DFT (r2SCAN) gives an O atom (neighbours Ga at 1.81 Å (which has 4 O), Zn at 1.86 Å (3 O), In at 2.44 Å (4 O); 3.69 Å from the defect) at an O vacancy holding one H (charge -1; as H on metal; the missing O was bonded to 2 In and 1 Ga; nearest metals Ga at 1.7 Å, In at 2.6 Å, Ga at 3.2 Å, Zn at 3.3 Å and In at 3.5 Å) in InGaZnO4 (amorphous, low density, 4.75 g/cm³) (remark: such values missed their lab check; a learned potential made the glass; it may ionize in a larger cell; metals trap two of the electrons, and in HSE06 such forms are almost never as stable as charge +1) a C_Q (e²qQ/h) of ¹⁷O of -6.56 MHz and a η (EFG) of 0.45.